Calculated properties

1. CrTaC2 in P4/mmm, (110) surface, 10.8 Å film: PBEsol (remark: doubtful) surface energy 1.60 J/m²
2. TaNbW2 in P4/mmm, (110) surface, 4.5 Å film: vdW-DF3-opt1 (remark: doubtful: it includes the strain energy of another functional's geometry) surface energy 3.10 J/m²
3. (110) CaLaZnIn surface in F-43m, 10.7 Å thick film: HISS (remark: doubtful: it includes the strain energy of another functional's geometry) surface energy 0.81 J/m²
4. (100) Mn₃Fe₄ surface in C2/m, 8.0 Å thick film: MEAM (force field) surface energy 1.84 J/m²
5. (110) Ag₂PdSnF₈ surface in P-1, 7.5 Å thick film: vdW-DF2 (remark: doubtful: it includes the strain energy of another functional's geometry) surface energy 0.15 J/m²
6. (110) NiAu₄Cu₅ surface in P4/mmm, 7.9 Å thick film: r2SCAN+rVV10 surface energy 1.74 J/m²
7. (11-20) BaBi₂O₆ surface in P-31m, 8.4 Å thick film: MACE-MPA-0 (machine-learned potential) surface energy 0.75 J/m²
8. (110) PdNiCu₄ surface in P4/mmm, 9.4 Å thick film: HSE06 (remark: doubtful: it includes the strain energy of another functional's geometry) surface energy 1.49 J/m²
9. Fe3Co2Pt4 in C2/m, (100) surface, 7.9 Å film: r2SCAN (remark: doubtful: it includes the strain energy of another functional's geometry) surface energy 2.18 J/m²
10. (001) rock salt ZrN surface in Fm-3m, 9.1 Å thick film: HSE06 (remark: doubtful: it includes the strain energy of another functional's geometry) surface energy 1.60 J/m²
11. (010) Zr₂S₃ surface in C2/m, 21.4 Å thick film: SevenNet-l3i5 (machine-learned potential) surface energy 0.49 J/m²
12. (110) Nb₃SiN surface in Cmcm, 9.4 Å thick film: MACE-MPA-0 (machine-learned potential) surface energy 2.07 J/m²
13. (100) LaAgCuGe₂ surface in I-4m2, 8.5 Å thick film: HSE06 (remark: doubtful: it includes the strain energy of another functional's geometry) surface energy 1.28 J/m²
14. Au12Ge in Im-3, (001) surface, 3.8 Å film: HSE06 (remark: doubtful: it includes the strain energy of another functional's geometry) surface energy 0.89 J/m²
15. (100) Ti₈Zn surface in I4/mmm, 8.6 Å thick film: r2SCAN surface energy 2.20 J/m²
16. Zr2InAl in I-4m2, (100) surface, 6.2 Å film: HSE12s (remark: doubtful: it includes the strain energy of another functional's geometry) surface energy 1.76 J/m²
17. (010) HfNbNiSi₂ surface in C2/m, 3.8 Å thick film: r2SCAN surface energy 2.45 J/m²
18. (110) Cr₄Al surface in I4/m, 4.5 Å thick film: PET-OMat-S (machine-learned potential) surface energy 3.32 J/m²
19. (11-20) ordered W₀.₂₅Mo₀.₇₅Ru surface in P-6m2, 6.9 Å thick film: HSE06 (remark: doubtful: it includes the strain energy of another functional's geometry) surface energy 2.93 J/m²
20. (010) Ba₄Sr₃Ca₂ surface in C2/m, 6.7 Å thick film: HSE06 (remark: doubtful: it includes the strain energy of another functional's geometry) surface energy 0.33 J/m²
21. IrCo2Pt in R-3m, (11-20) surface, 5.3 Å film: PBEsol+SOC (remark: doubtful: it includes the strain energy of another functional's geometry) surface energy 2.67 J/m²
22. (010) SrAgAl₂Si surface in Imm2, 6.6 Å thick film: vdW-DF-C09 (remark: doubtful: it includes the strain energy of another functional's geometry) surface energy 1.21 J/m²
23. CdTe in P42/mnm, (001) surface, 11.5 Å film: PBEsol surface energy 0.26 J/m²
24. (11-20) MgBiO₃ surface in R-3, 8.4 Å thick film: MS0 (remark: doubtful: it includes the strain energy of another functional's geometry) surface energy 0.88 J/m²
25. (11-20) Cd₂HgSSe₂ surface in P3m1, 6.4 Å thick film: PBEsol surface energy 0.33 J/m²
26. (110) ScPtAgZn surface in F-43m, 11.3 Å thick film: LDA (remark: doubtful: it includes the strain energy of another functional's geometry) surface energy 1.44 J/m²
27. (100) MnFe₂Ni₃ surface in C2/m, 14.9 Å thick film: SOGGA (remark: doubtful: it includes the strain energy of another functional's geometry) surface energy 2.69 J/m²
28. (001) ZrNiGe surface in Pnma, 3.6 Å thick film: PBEsol surface energy 2.24 J/m²
29. (11-20) MnPbTeO₆ surface in P312, 5.1 Å thick film: r2SCAN (remark: not the ground state) surface energy 1.09 J/m²
30. (0001) Mg₂PdAl surface in P6₃/mmc, 12.9 Å thick film: EAM (force field) surface energy 0.46 J/m²
31. (11-20) In₅NP₂Sb₂ surface in R3m, 6.3 Å thick film: PBEsol (remark: doubtful: the cells may differ in a second way, such as a distortion that only some of them made, so their differences needn't come from the stated change) surface energy 0.43 J/m²
32. (010) Zr₄ZnIn surface in C2/m, 7.8 Å thick film: PBEsol surface energy 1.71 J/m²